compound  system  theory  remark  thermodynamic transition level ε(+2/+1) referenced to the valence band maximum of monoclinic HfO2 [eV]
O vacancy near the interface of m-HfO2(001) on a-SiO2  2-coordinated site (all Si) in amorphous SiO2, 1.9 Å away from interface 2  HISS  one site in one model; a metastable level in HSE06; a nearby site is lower; a lower state of another sort isn't counted; the same calculation in HSE06 missed its lab check  4.67